Q: What does PBEsol give for V₃Ru₄Ni [No. 139]?
A: The volume is 13 Å³/atom.

Q: What does r2SCAN give for a neutral Zr interstitial in Zr4O [R-3] (30-atom cell)?
A: The largest shift of a host atom is 0.675 Å.

Q: What does PBEsol give for LuCuO₃ [No. 62]?
A: The formation energy is -2.1 eV/atom.

Task: estimate the HSE06+D3(BJ) result for a sheet of NiSe₂ [No. 164] (layer count 1).
Answer: calculated smallest direct gap 1.251 eV